First-principles data

ZrHfCN (space group No. 123); r2SCAN meta-GGA; lowest zone-center optical phonon frequency (negative if imaginary): 184.6 1/cm
hcp Mg (space group P63/mmc); DFT (PBEsol); bulk modulus K: 37 GPa; vs lab value: bulk modulus = 35.6 GPa (hcp, 298 K, annealed)